{"formula": "V", "sg": "Im-3m", "case": "tensile loading in the [111] direction, uniaxial stress state", "xc": "r2SCAN", "minimum eigenvalue of the acoustic tensor at 20% tensile strain [GPa]": 28.5}
{"formula": "Ga-site vacancy close to the HfO2/GaN(0001) interface", "case": "depth 4.2 Å in GaN, interface 2 = N-polar (000-1) GaN meeting HfO2, 4 N nearest neighbours", "xc": "TASK", "remark": "one site in one model; a metastable level in HSE06; the defect moves or rebonds away from this site; the same calculation in HSE06 missed its lab check", "defect transition level (+2/+1) above EV of GaN [eV]": 0.59, "defect transition level (+1/0) above EV of GaN [eV]": 0.02}